First-principles data

Co2NiIr2Al5 in P-1, C2/m order; DFT-PBEsol; DOS near EF (about ±0.4 eV) 0.442 states/eV per atom; electron spin polarization in an energy window around EF -0.36 %; largest single-site spin moment (m_max) 0.339 Bohr magnetons; energy relative to the Cm ordering -2.532 meV per atom
Ta3W2Mo in Cmmm, +1% biaxial strain in the (100) plane; DFT (LDA); DOS near EF (about ±0.4 eV) 0.747 states/eV per atom
CrAu5 in C2/m; optB88-vdW; DOS near EF (about ±0.4 eV) 0.402 states/eV per atom; largest single-site spin moment (m_max) 3.800 Bohr magnetons
Ti3IrNi3Si5 in R3m; TM; DOS near EF (about ±0.4 eV) 0.487 states/eV per atom
HfTiPt9In in I4/mmm, at 8 GPa; SCAN; DOS near EF (about ±0.4 eV) 0.362 states/eV per atom
ordered NiAl0.5In0.5 in Pmma, +2.4% shear strain between [010] and [100]; DFT-HSE06; DOS near EF (about ±0.4 eV) 0.323 states/eV per atom; strain energy Es 1.346 meV per atom; σ_shear 1.145 GPa
TaNb5As6 in Amm2; BLYP; DOS near EF (about ±0.4 eV) 0.339 states/eV per atom
FePt3Ni2 in P-1, P-1 order; DFT-PBEsol; DOS near EF (about ±0.4 eV) 1.103 states/eV per atom; electron spin polarization in an energy window around EF -36.92 %; largest single-site spin moment (m_max) 3.045 Bohr magnetons; energy relative to the C2/m ordering -7.121 meV per atom
Ba2CoB2O6 in R-3m; DFT-r2SCAN (remark: doubtful: the average over energy may be far from the value at the Fermi level itself, and can even change the other way); DOS near EF (about ±0.4 eV) 0.252 states/eV per atom
HfZr2Ru4Ge2Si2 in Immm; DFT-PBEsol; DOS near EF (about ±0.4 eV) 0.623 states/eV per atom; Hill shear modulus 85.27 GPa; aggregate Young's modulus Y (VRH) 224.3 GPa; Poisson's ratio (Voigt–Reuss–Hill average) 0.315; speed of sound (longitudinal, polycrystalline) 5.828 km/s; speed of sound (shear waves, polycrystal) 3.027 km/s
Zr2CrMnCo2 in Cmcm; HSEsol; DOS near EF (about ±0.4 eV) 0.451 states/eV per atom; electron spin polarization in an energy window around EF -18.41 %; largest single-site spin moment (m_max) 3.203 Bohr magnetons
ZrMo2SnSe8 in P2/m; r²SCAN+rVV10; DOS near EF (about ±0.4 eV) 0.405 states/eV per atom
Nb3Si5C8 in P3m1; TASK; DOS near EF (about ±0.4 eV) 0.302 states/eV per atom
ZnMoN2 in P-6m2; HISS; DOS near EF (about ±0.4 eV) 0.255 states/eV per atom
ZnS2C2Se6F6 in R-3, at 6 GPa; rev-vdW-DF2; DOS near EF (about ±0.4 eV) 0.180 states/eV per atom
Pd8CuAuIn6 in I4/mmm; DFT-r2SCAN; DOS near EF (about ±0.4 eV) 0.330 states/eV per atom